According to TASK, a complex of added F and an As dangling bond (back bonds to two Ga and one In) in the vicinity of the Al2O3–In0.5Ga0.5As(110) interface (0.6 Å from interface 1 into the In0.5Ga0.5As, whose upper (110) face abuts Al2O3) (remark: one site in one model; shallow levels aren't counted; a lower structure may be missing; the passivant doesn't stay bonded at the defect; the defect moves or rebonds away from this site) has a sole stable charge state within the In0.5Ga0.5As band gap of -2 e.